MgCdZn₂Se₄(001) slab (I-42m), terminated by a half-occupied layer of Zn, with 2 Se beneath
functional: r²SCAN+rVV10
out-of-plane displacement of outer zinc atoms (positive away from the slab centre): -1.20 Å

Mn₃(AsO₄)₂(10-4) slab (P2₁/c), terminated by a half-occupied layer of O, with a half-occupied layer of O and O beneath, from the bulk band edges
functional: r²SCAN+U
IP: 6.75 eV

cubic CaF₂, Ca-site La paired with a Ca monovacancy
functional: HSE
remark: the host may rearrange around v_Ca(0)
binding energy Eb (positive if bound) for neutral pair from neutral constituents: 7.77 eV

Cu₀.₁₂₅Zn₀.₈₇₅WO₄ (P2/c), randomly substituted solid solution
functional: r²SCAN
heat of formation: -2.10 eV per atom

Cd2TeSe (P-4m2), (100) surface, ending in half a plane of CdTe over CdSe, from the bulk band edges
functional: r²SCAN+rVV10
IP: 5.79 eV

rhombohedral YOF (R-3m), migration of the Sc_{Y}–V_{Y} pair, q = -3
functional: HSE
2D migration barrier in the (0 0 1) plane: 2.85 eV
highest solute-jump saddle-point energy Esp: 2.56 eV

Ba₅Sn₃(001) slab (I4/mcm), terminated by a half-occupied layer of Sn, with 2 Ba beneath
functional: r²SCAN
E_surf: 0.53 J/m²

PbAlO(BO3) (Pnma), (101) surface, ending in O over B, Pb, 2 O, Pb and O
functional: r²SCAN
E − E_VBM of occupied surface states: 1.44 eV
mean in-plane tensile surface stress: 0.5 N/m

K₅Y₂Si₄O₁₃F (P2₁/m), Y-site Zr, Wyck. 2e, frac. coords 0.83 0.25 0.61, defect's lowest-energy growth limit
functional: r²SCAN with HSE06 band edges
remark: further charges may be stable
defect formation energy ΔHD,q (q = +1, EF = EV): -3.48 eV

Cu₂CdGeTeS₃ (Cm), H interstitial
functional: r²SCAN with HSE06 band edges
ZPL for capture of a valence-band hole (initial charge state 0): 0.86 eV
relaxation energy for hole capture in charge state 0: 0.43 eV
luminescence band maximum for radiative capture of a hole by the defect with charge 0: 0.43 eV
emission bandwidth at room temperature for hole capture by a center of charge 0: 0.36 eV

ZnSiAsP (Cc), P monovacancy
functional: DD-RSH-CAM
donor level (+/0) above Ev: 0.87 eV
donor level (+/0) below Ec: 0.97 eV
acceptor level (0/-) above Ev: 0.96 eV
acceptor level (0/-) below Ec: 0.88 eV

CuAu-ordered GaAlN2 (P-4m2), (112) surface, ending in GaAlN2 over GaAlN2
functional: r²SCAN
E − E_VBM of occupied surface states: 0.33 eV
empty surface state depth below EC: 0.39 eV
mean in-plane tensile surface stress: -0.8 N/m